When a Si atom (in C5H16NSi2; bonded to N and 3 C) of reacted SiMe3(NHSiMe3) (split into C5H16NSi2 (on Ru) and CH3 (on Ru)) on bare, unpassivated (110) RuAl (adsorbate coverage of 1.00 per nm²) is calculated with r2SCAN+rVV10 (remark: other products may be lower), the length of the Si–N bond is 1.78 Å, the length of the Si–C bond is 1.87 Å and the height above the topmost non-hydrogen atom of the adsorbate-free surface is 3.5 Å.